Calculated properties

According to CCSD(T)//ωB97X-D3(BJ), the Ru(CO)₂(PH₃)⁺ + CO + 2e⁻ channel in electron ionization of gas-phase Ru(CO)₃(PH₃) (remark: not checked against measurements; some of this molecule's thresholds have a large triples correction) has a 0 K thermochemical threshold energy of 8.69 eV.

According to PBE0-D3(BJ)//ωB97X-D3(BJ), the gas-phase dissociative ionization e⁻ + Mn(OH)(acac) → Mn(acac)⁺ + OH + 2 e⁻ (acac: acetylacetonato) (remark: not checked against measurements) has a 0 K thermochemical threshold energy of 10.44 eV.

According to PBE0-D3(BJ)//ωB97X-D3(BJ), the gas-phase dissociative ionization e⁻ + Pd(NH2)(hfac) → Pd(NH2)⁺ + hfac + 2 e⁻ (hfac: hexafluoroacetylacetonato) (remark: not checked against measurements) has a 0 K thermochemical threshold energy of 10.90 eV.

According to B2GP-PLYP-D3(BJ)//ωB97X-D3(BJ), the gas-phase dissociative ionization e⁻ + TeH(NEt2) → Te(NEt2) + H⁺ + 2 e⁻ (remark: not checked against measurements) has a 0 K thermochemical threshold energy of 15.94 eV.